Computed values

Measurements on unstrained Cd4S6Si (monoclinic, Cc) find a band gap of 2.75 eV. We ran PBE+D3(BJ) on Cd4S6Si (Cc) (+3% shear, axes [010] and [001]) and found that its theoretical energy band gap is 1.53 eV.